Calculated properties

| crystal | symmetry | case | method | D(E) averaged from about 0.2 eV below to about 0.2 eV above E_F [states/eV per atom] |
|---|---|---|---|---|
| Cu2Ni3Sn2 | C2/m | - | LDA | 0.611 |
| orthorhombic Zr₃TiN₂ (010) | Amm2 | 15.4 Å thick film | GGA-PBEsol | 0.766 |
| rhombohedral GST124 (10-11) | R-3m | 7.3 Å thick film | GGA-PBEsol | 0.487 |
| rhombohedral Si₂CGe (11-20) | R3m | 5.0 Å thick film | revPBE+D3(BJ) | 0.307 |